Calculated properties

GaBe3 [No. 187], neutral vacant Ga site, 48-atom simulation cell, Be-rich chemical potentials by DFT-r2SCAN (remark: doubtful: it includes the strain energy of another functional's geometry) => ΔEf -0.68 eV
Cu (1 1 0) surface [No. 225], slab thickness = 7.6 Å by AM05 (remark: doubtful) => density of states within about 0.2 eV of the Fermi energy 0.409 states/eV per atom
GaBAsSb (11-20) surface [No. 160], slab thickness = 5.8 Å by PBE+D3 (remark: doubtful: it includes the strain energy of another functional's geometry) => γ_surf 0.93 J/m^2
LaSi2NbO8 [No. 119] by DFT-PBEsol => lowest optical-branch frequency at the BZ center (negative for an imaginary mode) 80.35 1/cm
PtIrSi2 (0 1 0) surface [No. 11], slab thickness = 5.3 Å by PET-OMAD-S (machine-learned potential) => γ_surf 2.02 J/m^2
SnGaInCd3O8 [No. 8] by DFT-PBEsol (remark: doubtful) => harmonic mean of the directional hole effective masses 1.434 m₀
Na2S [Pnma], Cd substituting for Na (3-fold site), 1 in 16 by DFT-PBEsol => unit cell dimension a 7.059 Å, cell parameter along the b axis 4.316 Å, c-axis lattice parameter 8.383 Å, doped-site bond distance d_avg, averaged over the 3 nearest neighbours 2.767 Å, change in average atomic volume 1.119 %
CuSrSb [No. 194], neutral vacant Cu site, periodic cell with 24 atoms by WC => density of states within about 0.4 eV of the Fermi energy 0.141 states/eV per atom